interstitial Cl in loosely packed, low-density amorphous InGaZnO4 (4.75 g/cm³), charge -1, as a chloride ion, with Cl bonded to In at 2.47 Å, Zn at 2.80 Å / r²SCAN (remark: a learned potential made the glass) / harmonic frequency of the defect's highest localized mode with the host clamped: 229 cm⁻¹ / QTAIM charge of that Cl atom: -0.66 e